{"formula": "[Co(H3SiO4)(OH)(H2O)4]+ in water", "case": "octahedral, singlet, ligand bound by 1 O, protonated at O ×3; ligand, in any protonation state: silicate", "xc": "B3LYP-D4/C-PCM with 12 explicit outer waters", "average Co–O bond distance to the ligand [angstrom]": 1.888, "mean cobalt–oxygen distance for coordinated OH⁻ [angstrom]": 1.886, "⟨r(Co–OH2)⟩ [angstrom]": 1.957, "number of hydrogen bonds donated to outer-sphere water molecules": 10, "no. of H-bonds accepted from outer H₂O": 6}